crystal & symmetry & theory & refractive index at 589 nm (across c) & refractive index at 589 nm (along c) \\
\hline
F$_{6}$Na$_{2}$U & P-3, trigonal & r2SCAN+U shifted to the HSE06 gap & 1.53 & 1.55 \\